First-principles data

Task: estimate the r2SCAN + Kubo-Greenwood on PBEsol geometries result for Al randomly substituted for Cu in CuAl (C2/m, monoclinic) (6.0 per 100 lattice sites, or 12% of the Cu sites, atoms at rest, averaged over directions) (remark: not checked against measurements; the extrapolation to zero broadening is over 20% unsure).
Answer: residual resistivity 16.5 μΩ cm and residual resistivity per defect concentration 2.8 μΩ cm per % of sites

Task: estimate the LDA + Kubo-Greenwood on PBEsol geometries result for C randomly substituted for N in zirconium mononitride (ZrN) (Fm-3m, cubic) (2.9 per 100 lattice sites, or 6% of the N sites, atoms at rest, averaged over directions) (remark: not checked against measurements).
Answer: residual resistivity 1.9 μΩ cm and residual resistivity per defect concentration 0.66 μΩ cm per % of sites

Task: estimate the PBEsol + Kubo-Greenwood result for randomly placed Si atoms on V sites in VSi2 (P6222) (5.8 per 100 lattice sites, or 17% of the V sites, atoms at rest, averaged over directions) (remark: not checked against measurements; the host has few or slow carriers, so it may be off severalfold).
Answer: residual resistivity 178 μΩ cm and residual resistivity per defect concentration 31 μΩ cm per % of sites

Task: estimate the LDA + Kubo-Greenwood on PBEsol geometries result for O randomly substituted for N in ditungsten nitride (W2N) (I4_1/amd, tetragonal) (12.0 per 100 lattice sites, or 36% of the N sites, atoms at rest, averaged over directions) (remark: not checked against measurements).
Answer: residual resistivity 41.0 μΩ cm and residual resistivity per defect concentration 3.4 μΩ cm per % of sites

Task: estimate the LDA + Kubo-Greenwood on PBEsol geometries result for Ni randomly substituted for Al in Ni2Al3 (P-3m1, trigonal) (12.0 per 100 lattice sites, or 20% of the Al sites, atoms at rest, averaged over directions) (remark: not checked against measurements).
Answer: residual resistivity 63.6 μΩ cm and residual resistivity per defect concentration 5.3 μΩ cm per % of sites

Task: estimate the PBEsol + Kubo-Greenwood result for random vacancies on the Al sublattice of copper dialuminide (CuAl2) (I4/mcm, tetragonal) (2.9 per 100 lattice sites, or 4% of the Al sites, atoms at rest, averaged over directions) (remark: not checked against measurements).
Answer: residual resistivity 12.8 μΩ cm and residual resistivity per defect concentration 4.5 μΩ cm per % of sites

Task: estimate the r2SCAN + Kubo-Greenwood on PBEsol geometries result for antisite disorder in WSi2 (I4/mmm) (long-range order parameter 0.76, where 1 is ordered and 0 random, atoms at rest, averaged over directions) (remark: not checked against measurements; the true value may be far higher, owing to localization; the host has few or slow carriers, so it may be off severalfold; spin-orbit coupling, which is left out, would probably raise it).
Answer: residual resistivity 325 μΩ cm

Task: estimate the PBEsol + Kubo-Greenwood result for randomly distributed H interstitials in copper (Cu) (Fm-3m, cubic) (12.0 per 100 lattice sites, atoms at rest, averaged over directions) (remark: not checked against measurements).
Answer: residual resistivity 13.1 μΩ cm and residual resistivity per defect concentration 1.1 μΩ cm per % of sites

Task: estimate the r2SCAN + Kubo-Greenwood on PBEsol geometries result for randomly placed interstitial H atoms in CoSi2 (Fm-3m) (12.1 per 100 lattice sites, atoms at rest, averaged over directions) (remark: not checked against measurements; not fully relaxed).
Answer: residual resistivity 16.0 μΩ cm and residual resistivity per defect concentration 1.3 μΩ cm per % of sites

Task: estimate the r2SCAN + Kubo-Greenwood on PBEsol geometries result for randomly distributed O interstitials in nickel disilicide (NiSi2) (Fm-3m, cubic) (2.9 per 100 lattice sites, atoms at rest, averaged over directions) (remark: not checked against measurements).
Answer: residual resistivity 68.9 μΩ cm and residual resistivity per defect concentration 24 μΩ cm per % of sites

Task: estimate the PBEsol + Kubo-Greenwood result for randomly placed Si vacancies in Zr2Si (I4/mcm) (6.2 per 100 lattice sites, or 19% of the Si sites, atoms at rest, averaged over directions) (remark: not checked against measurements).
Answer: residual resistivity 96.2 μΩ cm and residual resistivity per defect concentration 16 μΩ cm per % of sites

Q: What does PBEsol + Kubo-Greenwood give for amorphous Co20Si80 (melt-quenched, atoms at rest) (remark: the same calculation in r2SCAN missed its lab check on glasses; such Si-rich glasses come out far too low; not fully relaxed; a learned potential made the glass)?
A: The residual resistivity is 196 μΩ cm.

Q: What does PBEsol + Kubo-Greenwood give for randomly distributed C interstitials in molybdenum (Mo) (Im-3m, cubic) (6.0 per 100 lattice sites, atoms at rest, averaged over directions) (remark: not checked against measurements)?
A: The residual resistivity is 33.1 μΩ cm and the residual resistivity per defect concentration is 5.5 μΩ cm per % of sites.

Task: estimate the PBEsol + Kubo-Greenwood result for P randomly substituted for Si in titanium disilicide (TiSi2) (Fddd, orthorhombic) (6.2 per 100 lattice sites, or 9% of the Si sites, atoms at rest, averaged over directions) (remark: not checked against measurements; the extrapolation to zero broadening is over 20% unsure).
Answer: residual resistivity 10.3 μΩ cm and residual resistivity per defect concentration 1.7 μΩ cm per % of sites

Task: estimate the PBEsol + Kubo-Greenwood result for randomly placed interstitial N atoms in Ir (Fm-3m) (12.0 per 100 lattice sites, atoms at rest, averaged over directions) (remark: not checked against measurements).
Answer: residual resistivity 46.7 μΩ cm and residual resistivity per defect concentration 3.9 μΩ cm per % of sites

Task: estimate the LDA + Kubo-Greenwood on PBEsol geometries result for Nb randomly substituted for Al in niobium trialuminide (Al3Nb) (I4/mmm, tetragonal) (D022 structure, 6.2 per 100 lattice sites, or 8% of the Al sites, atoms at rest, averaged over directions) (remark: not checked against measurements; the true value may be far higher, owing to localization; may be somewhat high, as the method gives the perfect crystal a resistivity too; the host has few or slow carriers, so it may be off severalfold).
Answer: residual resistivity 326 μΩ cm and residual resistivity per defect concentration 52 μΩ cm per % of sites